Calculated properties

Crystal; System; Functional; Remark; r(F-C) at the TS, bond broken [Å]; Lower bound on the imaginary-mode wavenumber of the transition state [1/cm]
clean β-Si3N4(0001); etch step CF4(g) → CF2 (on 1 N) + 2 F (each on 1 Si) (CF4 breaking its C-F bond), 1.50 nm^2 surface supercell; r2SCAN+rVV10; the surface is metastable, as it has a lower form; 2.22; 83
bare monoclinic WO3(001); etch step COF2(g) → COF (on 1 O) + F (on 1 W) (COF2 breaking its C-F bond), 1.08 nm² cell; r2SCAN+rVV10; -; 1.63; 332
clean Cu(100); etch step CH3F(g) → CH3 (on 2 Cu) + F (on 2 Cu) (CH3F breaking its C-F bond), 1.01 nm^2 surface supercell; r2SCAN+rVV10; -; 1.98; 502
clean m-HfO2(-111); etch step CHF3(g) → CF2 (near the surface, with no covalent bond to it) + F (on 1 Hf) + H (on 1 O) (CHF3 breaking its C-F bond), 1.31 nm^2 surface supercell; r2SCAN+rVV10; -; 1.81; 499
clean Si(100) surface in the p(2×2) buckled-dimer reconstruction; etch step COF2(g) → COF (on 2 Si) + F (on 1 Si) (COF2 breaking its C-F bond), 1.18 nm^2 surface supercell; r2SCAN+rVV10; -; 1.62; 305
clean RuAl(110) slab; etch step CHF3(g) → CHF2 (on 2 Ru) + F (on 1 Al and 1 Ru) (CHF3 breaking its C-F bond), 1.00 nm^2 surface supercell; r2SCAN+rVV10; r2SCAN+rVV10's magnetism here may be an artefact; 2.00; 414